Simulation summary

According to PET-OMAD-S (machine-learned potential), the (100) facet of GeTiO4 (Cmmm, #65) (16.2 Å thick film) has a γ_surf of 0.7 J m-2.
According to DFT-r2SCAN, the (0001) facet of C40 moly disilicide (6.6 Å thick film) (remark: doubtful: it includes the strain energy of another functional's geometry) has a γ_surf of 2.2 J m-2.